| Compound | Space group | Case | Theory | Electronic density of states near the Fermi level (within about 0.4 eV) [states/eV per atom] |
|---|---|---|---|---|
| BaRuY₃ | P6₃/mmc | neutral barium monovacancy, 30-atom cell | r2SCAN+D3(BJ) | 0.957 |